First-principles data

| Compound | Case | Functional | Remark | Reacting N···H separation at the transition state [angstrom] | Reacting O···H separation at the transition state [angstrom] |
|---|---|---|---|---|---|
| amorphous HfO₂ surface with an OH density of 6.7 nm⁻² | reaction Hf(NMe2)4 → HfC8H24N4(H)* (in which the surface's O-H bond parts, with what it took from the surface in brackets; Hf(NMe2)4 = tetrakis(dimethylamido)hafnium) at a full inhibitor layer of hexamethyldisilazane (bound by SiMe3(NHSiMe3) + H* → SiC3H9* + SiC3H11N; 2.5 per nm²), in-plane cell area 1.19 nm² | r2SCAN+rVV10 | one patch of a glass that a learned potential made | 1.32 | 1.21 |